{"formula": "Mo4GaSe4S4", "sg": "Cm", "case": "neutral Ga interstitial, 26-atom cell, from the pure elements", "xc": "DFT (PBEsol)", "energy of formation [eV]": 1.87}
{"formula": "4H-SiC", "sg": "P63mc", "case": "neutral C interstitial, 32-atom cell, C-rich", "xc": "DFT (PBEsol)", "remark": "doubtful: it includes the strain energy of another functional's geometry", "energy of formation [eV]": 6.89}